DFT results

2H-tungsten diselenide in P6₃/mmc, pair made of a Se monovacancy and Cl replacing Se (VSe–ClSe), 2H polytype, at the measured lattice, charge +1, atom: Se with 3 W at 2.52 to 2.53 Å and 1 Cl at 3.25 Å, 3.2 Å from the defect
functional: r2SCAN meta-GGA
Bader charge of Se (ground state): -0.51 e
change in the Bader charge of Se (from the perfect crystal): 0.03 e